Computed values

[binary-encounter-Bethe (BEB) theory on G0W0 levels//ωB97X-D3(BJ)] gaseous AlH2(iBu), name: dihydrido(isobutyl)aluminium (remark: not checked against measurements): electron energy at the peak of the ionisation cross section = 67 eV
[r2SCAN+rVV10] bare Ir(111), band of the Ir-F stretch of F bonded to Ir and Mo (2 modes per cell) at the reacting site after the step MoF6 → MoF5* + F*, 1.0 nm² cell (remark: such values missed their lab check in r2SCAN+rVV10; the product may have lower forms): mean harmonic wavenumber weighted by IR intensity = 418 cm^-1
[RPBE] BAs (F-43m), in uniaxial strain normal to (100), lateral lattice held: true tensile stress at 1.2% strain = 3.06 GPa, true tensile stress at 3% strain = 7.45 GPa, true tensile stress at 6% strain = 14.3 GPa, true tensile stress at 9% strain = 20.6 GPa, true tensile stress at 12% strain = 26.2 GPa, true tensile stress at 15% strain = 31.2 GPa
[hybrid DFT (HSE06)] 4H-silicon carbide, (B_C–Cl_C) defect complex, 4H polytype, charge -1, spin 1/2, on the hexagonal site of C and the quasi-cubic site of C, about C1 symmetry, nucleus: B with 4 Si at 1.86 to 1.93 Å, part of the defect, 5.34 Å from the atom with the most spin (remark: in a test radical the isotropic part was over 25% off the all-electron value): smallest-magnitude ¹¹B A-tensor principal component = -0.14 MHz, intermediate-magnitude principal value of the ¹¹B hyperfine tensor = -0.22 MHz, largest-magnitude principal value of the ¹¹B hyperfine tensor = 0.46 MHz, part of the ¹¹B hyperfine constant a_iso due to core-electron spin polarization = -0.17 MHz
[rev-vdW-DF2//r2SCAN+rVV10] AgCl (100), reaction Ag* + Cl* + C2H6(g) → Ag(C2H5)* + HCl(g) at a top Ag atom (originally bonded to 4 Cl), simulation cell with a 1.81 nm² cross-section parallel to the surface (remark: not checked against measurements; a state may be metastable; the whole slab distorted, so it may not be the real surface): ΔE of ligand uptake = 1.64 eV
[transition-state theory on r2SCAN+rVV10] a-Si:H with 10 at.% H (H12Si108 model), reaction Si-H + CH3OH → Si-OCH3 + H2 of one molecule with one Si-H bond, one 1.49 Å bond picked to give a low product, attacked Si with 1 H + 3 Si and leaving H with 1 Si (remark: not checked against measurements; a learned potential made the glass; may be several orders of magnitude too high; no tunnelling or back reaction): intrinsic rate constant at 25 °C with the molecule in place at the bond (log10 of the value in s⁻¹) = -8.5
[RPBE] 2-atom W cluster supported on H-covered Ru(0001) (one full layer of H, all in fcc hollows), most stable structure found, including reactions with the surface (remark: the same calculation in r2SCAN+rVV10 missed its lab check; it reacts with the surface, and a lower structure may well be missing): binding energy per atom relative to isolated adatoms (positive = bound) = 0.74 eV
[r2SCAN-D4//ωB97X-D3(BJ)] gas-phase ion-pair formation e⁻ + Cr(C2Me2)(CO)4 → Cr(CO)4⁻ + MeC≡CMe⁺ + e⁻, C2Me2: 2-butyne (remark: not checked against measurements): thermodynamic energy threshold E_thr at 0 K = 9.15 eV
[DFT (PBEsol)] perovskite CaTiO3 with 6 Ba for Ca and 6 Hf for Ti in 8 formula units, one quasi-random cell, stress-free, space group P1 (remark: not checked against measurements): maximum zone-center optical frequency ω_max for the 40-atom cell excluding LO-TO splitting = 824 cm^-1
[HISS] zincblende SiGe, Au_Si, atomically ordered alloy, net magnetization 0 μB/cell (q = -1), 1 μB/cell (q = -2) (remark: the spin is unsure; the same atoms are lower as another defect; this method missed its lab check): (−2/−1) charge transition level above the VBM = 1.12 eV, (−2/−1) charge transition level below the CBM = 0.23 eV
[r2SCAN+rVV10] β-Si3N4(0001) (NH2: 6.0 nm⁻², NH: 6.0 nm⁻²), band of the Mo-N stretch of N bonded to Mo and Si (mixed with the Si-N stretch of N bonded to Mo and Si; twist of NH2 bonded to two Si; one mode per cell) at the reacting site after the step N-H* + MoF6 → N-MoF5* + HF, cell covering 1.5 square nanometres (remark: other bonds also changed, which the equation doesn't show; the product may have lower forms): average length of the bonds undergoing the stretching vibration = 1.768 Å, Cartesian harmonic force constant k coupling the two atoms along their bond = 31.5 eV/Å², fraction of the band's vibrational character from the assigned motion = 34 %
[B3LYP-D4/C-PCM] second transition state in the aqueous cleavage of the Si-O bond of Si(OSiH3)2(CH3)-OSiH3 (a cluster model of a low-k organosilicate) by water (helped by acetic acid), 3 further explicit waters, etchant at 1 mol/L, associative path; at this point: Si-O breaks and 2 H transfers: Si–O distance to the leaving group = 1.919 Å, absolute value of the imaginary frequency = 588 cm^-1